Simulation summary

Formula; Space group; Theory; Result
CaLaPdSi3; Fmmm; r2SCAN meta-GGA; "interband imaginary permittivity ε″ at 0.5 eV 24; interband imaginary permittivity ε″ at 0.75 eV 22; interband imaginary permittivity ε″ at 1 eV 24; interband imaginary permittivity ε″ at 1.25 eV 20; interband imaginary permittivity ε″ at 1.5 eV 16; interband imaginary permittivity ε″ at 2 eV 19"
Ba2Pd2Al3; C2/m; r2SCAN meta-GGA; "interband imaginary permittivity ε″ at 0.5 eV 52; interband imaginary permittivity ε″ at 0.75 eV 37; interband imaginary permittivity ε″ at 1 eV 26; interband imaginary permittivity ε″ at 1.25 eV 19; interband imaginary permittivity ε″ at 1.5 eV 15; interband imaginary permittivity ε″ at 2 eV 12"
BaPtSi; P21/c; r2SCAN meta-GGA; "interband imaginary permittivity ε″ at 3 eV 8.3; interband imaginary permittivity ε″ at 5 eV 5.8"
CuAuGa2; Imm2; r2SCAN meta-GGA; "interband imaginary permittivity ε″ at 3 eV 15; interband imaginary permittivity ε″ at 5 eV 5.6"